* rhombohedral ScSb3STe5 (R3m, #160): r2SCAN+rVV10 density 5.920 g/cm^3, nearest-neighbor distance averaged over all atoms 2.915 Å, length of lattice vector a 4.181 Å, c 60.03 Å, mean distance d_avg of the 6 nearest atoms from the Sc site 2.937 Å
* trigonal Cd3Se2Te (P3m1, #156), +3% isotropic strain within the (0001) plane: PBE0 calculated energy gap 1.67 eV
* monoclinic GeSiN2O (Cc, #9): LDA+U calculated minimum direct band gap 3.965 eV
* cubic Zr6CuGa (Pm-3, #200): HSE06 (remark: doubtful: it includes the strain energy of another functional's geometry) enthalpy of formation -0.13 eV per atom
* CsO3I (R3m): HSE06 (remark: doubtful: two programs disagree under PBEsol) nearest-neighbor distance averaged over all atoms 2.084 Å, mean distance d_avg of the 3 nearest atoms from the I site 1.795 Å
* monoclinic Cu2MgSiS4 (Pc, #7): r2SCAN softest optical mode frequency at q = 0 (negative if unstable) 69.66 1/cm
* tetragonal YBiV2O8 (I-4m2, #119): OFR2 energy of mixing ΔE_mix (reference states: YVO4 and BiVO4, both in space group I41/amd) 5.096 meV per atom
* Co6ZnGaSn4 (P6/mmm): AM05 (remark: doubtful: it includes the strain energy of another functional's geometry) enthalpy of formation -0.08 eV per atom
* MgYCu2 (Fm-3m): PBEsol enthalpy of formation -0.18 eV per atom
* TaMoSe2Te2 (P3m1), -0.8% biaxial strain in the (0001) plane: HSE06 electronic density of states near the Fermi level (within about 0.2 eV) 0.378 states/eV per atom
* paraelectric barium monoaluminate: r2SCANh+SOC calculated minimum direct band gap 5.499 eV [experiment: BaAl2O4 (P63): band gap = 5.8 eV (approximate)]
* orthorhombic NiAlGa (Amm2, #38), at the lattice parameters of NiZnGa: r2SCAN nearest-neighbor distance averaged over all atoms 2.448 Å, mean distance d_avg of the 10 nearest atoms from the Al site 2.629 Å
* orthorhombic HfSi2GeO8 (Cmm2, #35), pressurized to 3 GPa: r2SCAN length of lattice vector a 6.087 Å, b-axis length 6.296 Å, c 5.771 Å, density 6.536 g/cm^3, nearest-neighbor distance averaged over all atoms 1.811 Å, shortest bond length from Si to its first coordination sphere 1.756 Å
* orthorhombic Cu5Ga (Cmmm, #65): r2SCAN electronic density of states near the Fermi level (within about 0.2 eV) 0.308 states/eV per atom
* Ba2ZrTaO6 (P4/mmm): rMS-RPBEl electronic density of states near the Fermi level (within about 0.2 eV) 0.218 states/eV per atom
* InS (P-6m2): HSE06+D3(BJ) (remark: doubtful: it includes the strain energy of another functional's geometry) enthalpy of formation -0.69 eV per atom [experiment: InS (Pnnm): formation enthalpy = -33 kcal/mol (298 K)]
* Rb2NaP (P63/mmc): HSE06 atomic volume 34.2 Å³ per atom
* η-Ti3N2 (R-3m, #166), pressurized to 10 GPa: HSE06 electronic density of states near the Fermi level (within about 0.2 eV) 0.244 states/eV per atom
* L12 VPd3, +2.25% axial strain in the [111] direction: LAK (remark: not the ground state) electronic density of states near the Fermi level (within about 0.2 eV) 1.233 states/eV per atom, Fermi velocity averaged over the Fermi surface 2.522 10⁵ m/s, electron spin polarization in an energy window around E_F 75.92 %, maximum spin magnetic moment on a single atom 1.819 μ_B
* rhombohedral AgLaTe2 (R-3m, #166): PBEsol C13 41.70 GPa, C33 57.89 GPa, C44 9.50 GPa, Poisson's ratio (Hill) 0.387, longitudinal sound speed in the polycrystalline material 3.144 km s⁻¹, v_t (polycrystal) 1.350 km s⁻¹
* NbWGe2Si2 (C2/m): HISS calculated energy gap 0.00 eV
* trigonal In6NP2As3 (P3m1, #156), -2% isotropic strain within the (0001) plane: r2SCAN+D3(BJ)-ATM calculated energy gap 0.00 eV
* cubic YSc3S4 (Pm-3m, #221): r2SCAN longitudinal sound speed in the polycrystalline material 6.751 km s⁻¹, v_t (polycrystal) 3.785 km s⁻¹, θ_D from elastic constants 472.3 K
* cubic La3GaO (Pm-3m, #221): SevenNet-l3i5 (machine-learned potential) atomic volume 25.7 Å³ per atom